| Crystal | Symmetry | System | Functional | Remark | Result |
|---|---|---|---|---|---|
| MgAl2O4 spinel | Fd-3m | Nb on Mg's site | r2SCAN with HSE06 band edges | less sure for a partly filled d or f shell; a charge may not be stable; the carriers may be the host's own; the host's gap may be too narrow | transition level above valence band (0/-2) 7.17 eV; transition level below conduction band (0/-2) 0.02 eV |
| HfO2 | Pca21 | C on O's site next to C on O's site, charge +1, spin 1/2, on the O site with 4 Hf at a mean 2.18 Å and the O site with 4 Hf at a mean 2.18 Å, about C1 symmetry, nucleus: O with 4 Hf at 2.12 to 2.26 Å, 2.82 Å from the atom with the most spin | r2SCAN on HSE06 geometries | the electron may be partly the host's own | quadrupole coupling eQVzz/h of ¹⁷O -1.59 MHz; net spin on the atom (in its Voronoi cell) 0.018 electrons |
| yttrium and niobium co-doped HfO₂, antipolar orthorhombic phase (Pbca), at 6.25% and 6.25% of cation sites, respectively | - | εxx = εyy = +2% referred to the polar phase's (001) plane, this phase's own lowest-energy orientation, one SQS realization, Hf₂₈Y₂Nb₂O₆₄ | r2SCAN+rVV10 | - | volume per cation site 33.78 Å³; mean in-plane stress (positive if tensile) 7.8 GPa |
| clean (111) surface of rhodium | - | band of the symmetric Ti-Cl stretch of Cl bonded to Rh and Ti (one mode per cell) at the reacting site before the step TiCl3* → TiCl2* + Cl* (earlier: TiCl4 dissociates at its bond to Cl), supercell cross-section 1.0 nm² | rev-vdW-DF2 | not checked against measurements | infrared intensity (per cell, field normal to the surface) 13 km/mol |
| diffusive transport of hydrogen along the Σ3[1-10](112) symmetric tilt GB in molybdenum (bcc) | - | - | DFT (r2SCAN) | this method missed its lab check | migration barrier of the interstitial H (along [1-10]) 0.46 eV; migration barrier of the interstitial H (along [11-1]) 0.51 eV |
| amorphous In-Ga-Zn oxide (In:Ga:Zn = 2:3:1) | - | O atom (bonded to 2 In and 1 Zn at 1.98 to 2.11 Å), defect-free, quenched sample 8 | r2SCAN with semicore states | such values missed their lab check; a learned potential made the glass; the sign means little, as η is near 1 | quadrupole coupling C_Q of ¹⁷O 5.13 MHz |
| cubic GaAs | - | Ta incorporated on the Ga sublattice, charge +1, spin 1/2, about D2d symmetry, nucleus: As with 3 Ga at 2.48 to 2.50 Å and 1 Ta at 2.50 Å, 2.5 Å from the atom with the most spin, mean of 4 alike | hybrid DFT (HSE06) | the isotropic part lacks core polarization; in a test radical the isotropic part was over 25% off the all-electron value | isotropic ⁷⁵As hyperfine coupling a -45.4 MHz; axial ⁷⁵As hyperfine coupling b (A∥ = a + 2b) -3.69 MHz |
| TiB₂ | P6/mmm | vacancy-assisted Ga migration, substitutional on the Ti site, paired with a Ti vacancy, chemical potentials limited by the elemental phases or spontaneous vacancy formation, competing compounds neglected | PBEsol on r2SCAN geometries | the same calculation in r2SCAN missed its lab check; may not be converged with the cell's size; an upper bound; diffusion in real samples may be far faster | activation energy of diffusion with equilibrium vacancies (Ti-rich) 10.75 eV; activation energy of diffusion with equilibrium vacancies (B-rich) 7.36 eV |
| diffusion of the Al self-interstitial along the coincidence interface of RuAl(110) with N-terminated TiN(111) | - | surface cell ratio 13:21, misorientation 11.3°, ε1 = 1.7% and ε2 = -1.2% in TiN | RPBE | the same calculation in r2SCAN missed its lab check; an idealized interface; the defect's lowest form includes an antisite, and might come apart; a path might leave an antisite behind | migration barrier in the easiest direction minus the bulk's 1.31 eV; migration barrier in the easiest direction minus the bulk's, plus the segregation energy -1.36 eV |
| a Ge vacancy near the interface of SiO2 on relaxed Si0.25Ge0.75(001) | - | 6.1 Å into the Si0.25Ge0.75 from interface 2, at a site bonded to 3 Ge + 1 Si | hybrid DFT (HSE06) | one site in one model; one charge is only metastable; this method missed its lab check | transition level above valence band of Si0.25Ge0.75 (-3/-4) 1.10 eV; transition level below conduction band of Si0.25Ge0.75 (-3/-4) -0.27 eV; transition level above valence band of amorphous SiO2 (-3/-4) 5.47 eV; transition level below conduction band of amorphous SiO2 (-3/-4) 2.00 eV |
| the intermediate in the aqueous cleavage of the Si-H bond of Si-H on the dimer of a nine-atom cage cut from Si(100) and capped with H (a cluster model of silicon) by OH⁻ with N(CH3)4⁺ | - | 3 further explicit waters, etchant at 1 mol/L, its parts already together, associative path; at this point: adduct | B3LYP-D4/C-PCM | - | Si-H distance (bond to the leaving group) 1.496 Å; Si-O distance (new bond) 1.853 Å; angle between the new bond and the bond to the leaving group 91 degrees |
| amorphous 3:2:1 indium-gallium-zinc oxide | - | O atom (of those within 4 Å) whose 1s level changes most at an O vacancy (charge 0) | DFT (r2SCAN) | such values missed their lab check; a learned potential made the glass; some sites may ionize in a larger cell; some sites aren't minima in HSE06; some sites include a lasting rearrangement of the glass | size of the quadrupole coupling C_Q of ¹⁷O (mean over the 7 sites where it's bonded to 1 In, 1 Ga and 1 Zn) 4.88 MHz |